Calculated properties

1. B2Cl3Hf2Zr2 (R3m), wavelength: 633, thickness: 10: r²SCAN minimum plasma frequency over polarization directions 0.29 eV, power reflection coefficient at 633 nm 42 %, −ε1/ε2 at 633 nm 0.00, lightness in CIE L*a*b* colour space 68, a* (CIE 1976 L*a*b*) 3, CIELAB b* 11
2. AlReSi (P4/nmm): LDA 1/α at 30.4 nm (TDDFT) 72.8 nm, 1/α at 58.4 nm (TDDFT) 12.6 nm, TD-DFT reflectivity R at λ = 30.4 nm 0.28 %, TD-DFT reflectivity R at λ = 58.4 nm 32.4 %